| Crystal | Case | Functional | Remark | Result |
|---|---|---|---|---|
| an adlayer of atomic C on Ir(211) | 1.09 nm² cell | RPBE//rev-vdW-DF2 | lies above a mixture of thinner and denser layers in rev-vdW-DF2 | mean formation energy per adsorbate at 6.4 per nm², against CH$_4$(g) and H$_2$(g) 2.03 eV |
| NH adsorbed on Rh(111) | A = 1.01 nm² | rev-vdW-DF2 | - | mean formation energy per adsorbate at 1.0 per nm², against NH$_3$(g) and H$_2$(g) -0.25 eV; mean formation energy per adsorbate at 4.0 per nm², against NH$_3$(g) and H$_2$(g) -0.15 eV; mean formation energy per adsorbate at 6.0 per nm², against NH$_3$(g) and H$_2$(g) -0.05 eV; mean formation energy per adsorbate at 7.9 per nm², against NH$_3$(g) and H$_2$(g) 0.08 eV; mean formation energy per adsorbate at 9.9 per nm², against NH$_3$(g) and H$_2$(g) 0.28 eV; mean formation energy per adsorbate at 13.9 per nm², against NH$_3$(g) and H$_2$(g) 0.68 eV |
| layer of CH adsorbed on the nickel/silicon-terminated (010) face of NiSi (indexed with b < a < c) | A = 1.16 nm² | RPBE//rev-vdW-DF2 | not checked against measurements | mean formation energy per adsorbate at 0.9 per nm², against CH$_4$(g) and H$_2$(g) 1.23 eV; mean formation energy per adsorbate at 3.5 per nm², against CH$_4$(g) and H$_2$(g) 1.28 eV; mean formation energy per adsorbate at 5.2 per nm², against CH$_4$(g) and H$_2$(g) 1.48 eV; mean formation energy per adsorbate at 6.9 per nm², against CH$_4$(g) and H$_2$(g) 1.64 eV |
| adsorbed CH$_3$O layer on Si-terminated h-MoSi$_2$(10$\bar{1}$1) | A = 1.07 nm² | r²SCAN+rVV10//rev-vdW-DF2 | not checked against measurements; the surface itself rearranges | mean formation energy per adsorbate at 5.6 per nm², referenced to CH$_4$(g), H$_2$O(g) and H$_2$(g) -0.05 eV; mean formation energy per adsorbate at 6.6 per nm², referenced to CH$_4$(g), H$_2$O(g) and H$_2$(g) 0.02 eV; mean formation energy per adsorbate at 8.4 per nm², referenced to CH$_4$(g), H$_2$O(g) and H$_2$(g) 0.12 eV |
| (100) facet of δ-Ni$_2$Si (b < a < c setting), Ni-terminated, with adsorbed CH$_2$CHCH$_2$ | A = 1.05 nm² | rev-vdW-DF2 | not checked against measurements; a forced packing, past saturation | mean formation energy per adsorbate at 7.6 per nm², against CH$_4$(g) and H$_2$(g) 3.33 eV |
| an adlayer of atomic N on W(110) | 1.14 nm² cell | rev-vdW-DF2 | the surface itself rearranges | average formation energy per adsorbate with respect to N$_2$ gas, 14.9 adsorbates/nm² -1.23 eV; average formation energy per adsorbate with respect to N$_2$ gas, 15.8 adsorbates/nm² -1.09 eV |
| an adlayer of atomic N on Si-terminated PtSi(011) (axes b < a < c) | 1.58 nm² cell | r²SCAN+rVV10//rev-vdW-DF2 | not checked against measurements; the surface itself rearranges; at best metastable in rev-vdW-DF2; may be far too high, as forms that rebuild the surface were set aside | average formation energy per adsorbate with respect to N$_2$ gas, 5.7 adsorbates/nm² 0.34 eV; average formation energy per adsorbate with respect to N$_2$ gas, 8.2 adsorbates/nm² 0.32 eV |
| overlayer of (CH$_3$)$_3$CN on Si-terminated TaSi$_2$(10$\bar{1}$2) | A = 2.04 nm² | optB88-vdW//rev-vdW-DF2 | not checked against measurements; lies above a mixture of thinner and denser layers in rev-vdW-DF2 | mean formation energy per adsorbate at 3.4 per nm², referenced to CH$_4$(g), NH$_3$(g) and H$_2$(g) 1.90 eV |
| CH$_3$O adsorbed on Mo(321) | A = 1.11 nm² | r²SCAN+rVV10//rev-vdW-DF2 | - | mean formation energy per adsorbate at 11.7 per nm², referenced to CH$_4$(g), H$_2$O(g) and H$_2$(g) -0.05 eV |
| an adlayer of atomic N on Si-terminated HfSi(210) (axes b < c < a) | 1.07 nm² cell | optB88-vdW//rev-vdW-DF2 | not checked against measurements | average formation energy per adsorbate with respect to N$_2$ gas, 0.9 adsorbates/nm² -1.37 eV; average formation energy per adsorbate with respect to N$_2$ gas, 3.7 adsorbates/nm² -1.34 eV; average formation energy per adsorbate with respect to N$_2$ gas, 5.6 adsorbates/nm² -1.30 eV; average formation energy per adsorbate with respect to N$_2$ gas, 7.5 adsorbates/nm² -1.29 eV |
| an adlayer of atomic H on Al-terminated RuAl(100) | 1.07 nm² cell | optB88-vdW//rev-vdW-DF2 | not checked against measurements; lies above a mixture of thinner and denser layers in rev-vdW-DF2 | average formation energy per adsorbate with respect to H$_2$ gas, 3.7 adsorbates/nm² -0.18 eV; average formation energy per adsorbate with respect to H$_2$ gas, 7.4 adsorbates/nm² -0.19 eV; average formation energy per adsorbate with respect to H$_2$ gas, 11.2 adsorbates/nm² -0.19 eV; average formation energy per adsorbate with respect to H$_2$ gas, 14.9 adsorbates/nm² -0.20 eV |
| an adlayer of atomic H on Si/Ti-terminated C54-TiSi2(131) (axes a < b < c) | 1.11 nm² cell | rev-vdW-DF2 | not checked against measurements | average formation energy per adsorbate with respect to H$_2$ gas, 0.9 adsorbates/nm² -0.24 eV; average formation energy per adsorbate with respect to H$_2$ gas, 2.7 adsorbates/nm² -0.22 eV; average formation energy per adsorbate with respect to H$_2$ gas, 5.4 adsorbates/nm² -0.19 eV; average formation energy per adsorbate with respect to H$_2$ gas, 8.1 adsorbates/nm² -0.19 eV; average formation energy per adsorbate with respect to H$_2$ gas, 10.9 adsorbates/nm² -0.19 eV; average formation energy per adsorbate with respect to H$_2$ gas, 13.6 adsorbates/nm² -0.18 eV |